Task: estimate the r²SCAN result for the barium palladium germanide BaPd<sub>3</sub>Ge (Imma, orthorhombic).
Answer: calculated energy band gap 0.00 eV

Q: What does r²SCAN, for one domain at 0 K give for zinc-blende beryllium polonide?
A: The absolute c-axis piezoelectric strain coefficient d<sub>33</sub> is 0.0 pC/N.

Q: What does HSE give for the gadolinium copper oxide Gd<sub>3</sub>CuO<sub>6</sub> (P-1, triclinic) (temperature: 300) (remark: without scattering by spins)?
A: The lattice thermal conductivity along the most conductive direction at 300 K from the Boltzmann transport equation with HSE06 is 4.08 W/(m·K), the isotopically pure mean κ<sub>L</sub> at 300 K (HSE06, BTE) is 3.70 W/(m·K), the 300 K lattice thermal conductivity (LTC) along a from the Peierls–Boltzmann equation using HSE06 is 4.03 W/(m·K), the phononic thermal conductivity κ<sub>ph</sub> parallel to the crystallographic b axis at 300 K from the BTE at the HSE06 level is 3.87 W/(m·K) and the c-axis lattice thermal conductivity at 300 K from the Boltzmann transport equation with HSE06 is 3.10 W/(m·K).

Q: What does r²SCAN, from the optical spectrum give for Y3InN (Pm-3m)?
A: The plasma frequency ω<sub>p</sub> of the free electrons is 3.14 eV.

Q: What does r²SCAN+U give for ZnNiGe<sub>2</sub>O<sub>6</sub> (C2/c, monoclinic)?
A: The crystallographic density D<sub>x</sub> is 5.54 g cm⁻³ and the signed distance to the hull of all other phases (positive above) is 46 meV per atom.

Q: What does r²SCAN give for CsP<sub>3</sub>O<sub>8</sub> (P-1, triclinic)?
A: The magnetization M is 0.00 μ_B/atom.

Q: What does GGA-PBEsol give for the (001) surface of Ti5Nb3 (P4/mmm)?
A: The surface formation energy is 1.78 J m⁻².

Q: What does a fit to the RPA's screening (on r²SCAN's bands) give for ZnInAsSe (R3m, rhombohedral)?
A: The range-separation parameter of the model dielectric function is 1.17 Å⁻¹.

Task: estimate the r²SCAN result for AgAl3 (Pmmn).
Answer: spin polarization of the current (negative for minority spin) 0.00 %, minimum directional plasma frequency 6.47 eV, maximum plasma frequency over all directions 9.38 eV, resistivity × mean free path (ρλ) 9.8 10⁻¹⁶ Ω m², best-axis ρλ product 7.4 10⁻¹⁶ Ω m² and resistivity × electron MFP, worst axis 13.9 10⁻¹⁶ Ω m²

Q: What does Boltzmann equation in r²SCAN give for AgInTeS (I212121)?
A: The relative coherence contribution to the lattice thermal conductivity at 300 K (BTE, r2SCAN) is 15.09 %, the anisotropy factor κ<sub>lat</sub>(max)/κ<sub>lat</sub>(min) at T = 300 K from the BTE with the r2SCAN meta-GGA is 1.37, the lowest directional κ<sub>L</sub> at 300 K (r2SCAN) is 0.533 W/(m·K), the mean relative phonon linewidth at 300 K (BTE, r2SCAN) is 5.86 % and the mean κ<sub>lat</sub> at T = 300 K obtained by solving the phonon Boltzmann equation with r2SCAN force constants is 0.63 W/(m·K).

Task: estimate the GGA-PBEsol result for SmCuAl (P-62m).
Answer: mean atomic volume 19.2 Å³/atom

Q: What does anisotropic Eliashberg theory in r²SCAN give for Nd<sub>5</sub>AsS<sub>5</sub> (C2/m, monoclinic)?
A: The anisotropic Migdal–Eliashberg critical temperature T<sub>c</sub> (r²SCAN, SOC-corrected where applicable) is 0.0 K.